[r²SCAN+rVV10//rev-vdW-DF2] reaction 3 MoCl4(g) + 1/2 Si2Cl6(g) + 15/2 H2(g) → Mo3Si(s) + 15 HCl(g) (remark: this method missed its lab check, putting depositions too far uphill): E_elec(products) − E_elec(reactants) = 3.41 eV, Gibbs reaction energy at 200 °C, all gases at 1 bar each = 0.98 eV, Gibbs reaction energy at 300 °C, all gases at 1 bar each = 0.47 eV, Gibbs reaction energy at 400 °C, all gases at 1 bar each = -0.04 eV
[RPBE//rev-vdW-DF2] reaction Ni(iPr-dad)2(g) + 1/2 Si2H6(g) → NiSi(s) + 10/3 CH3CHCH2(g) + 2 CH3CN(g) + 2 HCN(g) + 7/2 H2(g), iPr-dad: 1,4-diisopropyl-1,4-diazabutadiene (remark: this method missed its lab check, putting depositions too far uphill): E_elec(products) − E_elec(reactants) = 3.01 eV, Gibbs reaction energy at 200 °C, all gases at 1 bar each = -5.19 eV, Gibbs reaction energy at 300 °C, all gases at 1 bar each = -6.68 eV, Gibbs reaction energy at 400 °C, all gases at 1 bar each = -8.16 eV
[RPBE//rev-vdW-DF2] reaction Co(Me-amd)2(g) + 4/3 AlH(CH3)2(g) → CoAl(s) + 1/3 AlH2(Me-amd)(g) + 5/3 CH3CN(g) + 13/6 C2H4(g) + 5/3 HCN(g) + 25/6 H2(g), Me-amd: N,N'-dimethylacetamidinate (remark: this method missed its lab check, putting depositions too far uphill): E_elec(products) − E_elec(reactants) = 2.28 eV, Gibbs reaction energy at 200 °C, all gases at 1 bar each = -3.28 eV, Gibbs reaction energy at 300 °C, all gases at 1 bar each = -4.23 eV, Gibbs reaction energy at 400 °C, all gases at 1 bar each = -5.18 eV
[rev-vdW-DF2] reaction Rh(CH2CHCHCH2)Cp(g) → Rh(s) + 25/4 C(s) + 11/4 CH4(g) (remark: this method missed its lab check, putting depositions too far uphill): E_elec(products) − E_elec(reactants) = -4.74 eV, Gibbs reaction energy at 200 °C, all gases at 1 bar each = -5.70 eV, Gibbs reaction energy at 300 °C, all gases at 1 bar each = -5.88 eV, Gibbs reaction energy at 400 °C, all gases at 1 bar each = -6.05 eV
[RPBE//rev-vdW-DF2] the reaction RhCl(PF3)2(g) + 1/3 Al(CH3)3(g) → Rh(s) + 1/3 AlCl3(g) + 2 PF3(g) + 1/2 C2H6(g) (remark: this method missed its lab check, putting depositions too far uphill): E_elec(products) − E_elec(reactants) = -1.16 eV, Gibbs reaction energy at 200 °C, all gases at 1 bar each = -2.15 eV, Gibbs reaction energy at 300 °C, all gases at 1 bar each = -2.34 eV, Gibbs reaction energy at 400 °C, all gases at 1 bar each = -2.52 eV
[optB88-vdW//rev-vdW-DF2] reaction Mo(CH2CHCH2)4(g) + 2 chd(g) → Mo(s) + 2 C6H6(g) + 4 CH3CHCH2(g), chd: 1,3-cyclohexadiene (remark: this method missed its lab check, putting depositions too far uphill): E_elec(products) − E_elec(reactants) = -2.48 eV, Gibbs reaction energy at 200 °C, all gases at 1 bar each = -5.41 eV, Gibbs reaction energy at 300 °C, all gases at 1 bar each = -5.99 eV, Gibbs reaction energy at 400 °C, all gases at 1 bar each = -6.55 eV
[RPBE//rev-vdW-DF2] reaction 12 IrSi(s) + Si3H8(g) → 3 Ir4Si5(s) + 4 H2(g) (remark: not checked against measurements): E_elec(products) − E_elec(reactants) = -1.79 eV, Gibbs reaction energy at 200 °C, all gases at 1 bar each = -2.93 eV, Gibbs reaction energy at 300 °C, all gases at 1 bar each = -3.14 eV, Gibbs reaction energy at 400 °C, all gases at 1 bar each = -3.35 eV
[optB88-vdW//rev-vdW-DF2] reaction TaBr5(g) + 7/3 [AlCl3]2(g) + 7 H2(g) → Al3Ta(s) + 5/3 AlBr3(g) + 14 HCl(g) (remark: this method missed its lab check, putting depositions too far uphill): E_elec(products) − E_elec(reactants) = 15.91 eV, Gibbs reaction energy at 200 °C, all gases at 1 bar each = 12.02 eV, Gibbs reaction energy at 300 °C, all gases at 1 bar each = 11.22 eV, Gibbs reaction energy at 400 °C, all gases at 1 bar each = 10.45 eV